Calculated properties

amorphous SiO2 with 4.1 F per nm², Hf atom (bonded to 4 F, and to 2 O of the surface) of intact adsorbed HfF4, coverage 0.69 per nm²; r2SCAN+rVV10 (remark: one small patch, and a learned potential made the glass; the surface is metastable, as it has a lower form); length of the shortest hafnium–fluorine bond: 1.89 Å; longest Hf–F bond length: 1.93 Å; shortest Hf–O_surf bond distance: 2.53 Å; longest adsorbate–surface Hf–O bond: 2.59 Å; height z (z = 0 at the top heavy atom of the adsorbate-free surface): -0.1 Å